Computed values

tetragonal ScCoAl5 in P4/mmm, #123 (elements: Al and Co) was studied in DFT-r2SCAN, where its lowest Al–Co antisite pair formation energy equals 2.75 eV.